Relaxed structures from a DFT study of these cases:
- an O vacancy with added F near the interface of amorphous ZrO2 on amorphous SiO2
- an O vacancy near the interface of amorphous ZrO2 on amorphous SiO2

They can include metastable forms and reference structures, such as a clean host or a free molecule. Learned potentials proposed many of the starting structures, and made any amorphous part.

A periodic cell (O150Si35Zr40), relaxed in r2SCAN:
225
Lattice="11 0 0 0 11 0 0 0 24.5741" pbc="T T T"
O 6.979 3.644 0.077
Zr 8.004 7.342 0.098
Si 7.957 2.337 0.164
Zr 3.227 10.769 0.227
O 1.136 3.279 0.532
O 0.654 8.699 0.487
O 7.002 1.223 0.927
Zr 4.28 7.6 0.86
O 9.271 2.764 1.042
Zr 10.539 4.654 1.157
O 6.201 8.015 1.216
O 1.537 0.28 1.277
Zr 10.728 10.346 1.321
O 8.647 5.796 1.422
O 8.975 8.681 1.439
Zr 7.221 10.055 1.513
O 3.934 0.865 1.861
O 3.341 9.261 1.935
O 8.986 0.122 2.064
Zr 2.195 2.149 2.057
O 0.515 5.974 2.322
O 4.13 3.349 2.424
O 3.376 6.694 2.438
Zr 5.64 1.952 2.643
O 0.166 1.571 2.981
O 7.349 3.008 2.991
O 0.183 9.143 3.003
O 5.812 10.777 2.962
Zr 9.212 1.917 3.15
O 9.76 4.142 3.218
Zr 7.779 5.033 3.166
Zr 1.663 7.702 3.262
O 1.591 3.608 3.366
O 7.5 9.116 3.369
O 5.857 5.48 3.549
Zr 9.323 8.297 3.52
Zr 3.901 5.028 3.612
Zr 3.73 10.475 3.555
O 2.571 1.069 3.967
Zr 0.287 5.072 4.35
O 8.325 6.634 4.301
O 8.195 0.601 4.476
O 5.35 1.681 4.601
O 2.169 6.019 4.603
O 10.947 7.197 4.58
O 2.78 8.783 4.552
Zr 6.715 10.096 4.948
Zr 1.071 2.062 4.973
O 9.926 2.386 5.258
O 3.787 3.836 5.28
O 4.696 10.218 5.342
O 7.47 4.423 5.462
O 9.185 9.088 5.463
O 0.259 0.191 5.57
O 6.17 8.166 5.586
O 4.448 6.283 5.663
O 1.189 3.908 5.821
Zr 6.532 6.206 5.924
O 10.046 5.301 6.017
Zr 9.246 0.389 6.201
Zr 4.384 2.15 6.276
Zr 4.162 8.348 6.254
Zr 9.92 7.364 6.43
Zr 8.919 3.694 6.589
Zr 2.725 5.208 6.572
O 2.298 1.504 6.684
O 7.356 10.629 6.833
O 8.091 6.809 7.201
Zr 1.206 10.617 7.233
O 8.387 1.869 7.303
O 0.359 8.513 7.256
O 2.756 9.426 7.436
O 5.869 2.867 7.469
O 1.037 5.818 7.721
O 3.301 6.881 7.743
O 4.671 0.668 7.801
O 3.409 3.742 7.861
O 10.337 10.902 8.013
O 5.913 5.74 8.106
O 5.054 8.772 8.06
Zr 6.732 0.99 8.333
O 0.342 3.02 8.262
O 8.934 4.293 8.558
Zr 1.582 7.643 8.678
Zr 2.149 2.383 8.828
O 2.031 0.369 9.052
Zr 3.987 10.28 9.144
Zr 5.215 3.92 9.222
Zr 10.991 4.73 9.237
Zr 7.864 6.124 9.22
O 9.887 6.683 9.231
Zr 4.772 7.256 9.468
O 8.46 0.966 9.746
O 6.079 10.5 9.662
O 3.103 8.442 9.825
O 6.298 2.296 9.925
O 6.782 7.642 9.888
O 3.829 2.471 10.048
O 0.42 8.994 9.994
Zr 10.111 10.73 10.014
O 6.941 4.623 10.27
O 4.025 5.522 10.261
O 1.129 6.291 10.278
Zr 8.17 2.909 10.525
O 1.476 3.665 10.519
O 9.025 9.183 10.822
O 9.947 3.929 10.954
Zr 10.496 7.55 11.054
Zr 7.001 9.416 11.057
O 10.857 1.057 11.205
O 4.997 8.516 11.392
O 3.961 10.868 11.359
O 8.684 6.492 11.554
Zr 2.533 5.417 11.921
Zr 4.017 2.023 12.015
Zr 0.282 2.811 12
Si 4.139 9.561 12.321
O 7.338 10.888 12.325
O 8.12 2.391 12.415
O 3.624 3.886 12.399
O 0.843 6.971 12.565
O 2.112 1.614 12.679
O 7.198 8.142 12.98
O 2.724 9.225 13.029
Si 7.178 1.271 13.14
O 5.644 1.777 13.093
Si 8.317 6.933 13.059
O 0.987 4.371 13.236
O 3.432 6.446 13.406
O 9.693 7.678 13.559
O 5.19 9.773 13.581
Si 0.196 7.154 14.045
O 7.792 5.839 14.1
Si 1.525 1.386 14.191
O 0.196 2.316 14.15
Si 6.256 8.738 14.229
O 1.145 10.846 14.401
Si 1.994 9.475 14.46
O 7.661 1.032 14.674
O 9.485 3.995 14.706
Si 0.128 4.204 14.717
Si 4.327 6.311 14.726
O 4.933 4.805 14.843
O 5.51 7.441 14.791
O 0.93 8.341 14.824
O 0.138 5.873 14.964
O 2.7 1.847 15.18
O 7.292 9.464 15.235
Si 8.295 4.881 15.328
O 3.095 9.553 15.626
Si 7.85 10.906 15.796
O 7.096 3.957 15.913
Si 5.491 3.975 16.123
O 3.546 6.545 16.146
O 0.656 3.816 16.215
O 4.928 2.463 16.286
O 9.386 10.897 16.335
Si 3.443 1.929 16.621
O 8.77 5.841 16.552
O 7.007 0.228 17.136
O 0.466 1.317 17.142
Si 3.467 9.924 17.143
O 3.365 0.51 17.359
O 5.015 9.612 17.38
Si 0.979 2.854 17.456
O 4.918 4.713 17.464
Si 10.103 0.567 17.631
O 2.59 2.896 17.598
Si 4.253 6.191 17.566
O 5.525 7.13 17.858
Si 8.971 5.76 18.15
O 2.591 9.077 18.193
Si 6.261 10.244 18.159
O 9.217 1.706 18.392
O 8.873 4.234 18.634
O 10.329 6.5 18.62
O 3.181 6.497 18.737
O 7.138 8.971 18.655
O 10.362 10.446 18.772
O 0.281 3.272 18.861
O 7.808 6.477 18.967
Si 6.591 7.483 18.999
Si 9.713 3.012 19.223
Si 2.654 7.925 19.332
O 5.898 0.095 19.483
O 1.2 7.724 19.928
Si 10.69 7.208 20.03
Si 9.81 10.127 20.268
O 9.8 8.518 20.404
O 5.963 7.312 20.477
O 3.629 8.432 20.54
O 8.321 10.688 20.538
Si 6.871 0.36 20.745
O 9.475 2.842 20.822
O 7.028 1.948 20.953
O 10.5 6.128 21.237
O 10.77 10.874 21.348
Si 4.681 7.56 21.42
Si 8.163 2.757 21.773
O 3.898 6.217 21.868
O 7.609 4.227 22.145
O 6.155 10.749 22.055
O 5.279 8.361 22.716
Si 0.305 0.328 22.798
O 0.882 1.862 22.768
Si 10.622 6.562 22.802
O 0.984 7.502 22.771
O 2.478 4.1 22.928
O 5.078 4.161 22.945
Si 3.768 5.11 23.063
O 1.601 10.282 23.111
O 8.409 1.99 23.2
Si 6.058 9.692 23.246
O 9.356 7.432 23.257
Si 6.582 4.569 23.363
Si 1.866 2.794 23.682
Si 1.488 8.691 23.706
O 6.71 6.102 23.773
O 10.723 5.348 23.877
O 10.324 0.048 24.026
O 7.465 9.372 23.98
O 3.068 8.657 24.072
O 3.01 1.799 24.275
O 3.79 5.925 24.452
O 5.209 10.292 24.506
